{"formula": "wolframite-type scandium tantalate (001)", "case": "7.7 Å film", "xc": "GGA-PBEsol", "mean NN distance [Å]": 1.924, "film thickness (nucleus to nucleus) [Å]": 6.754, "shortest interatomic contact [Å]": 1.844}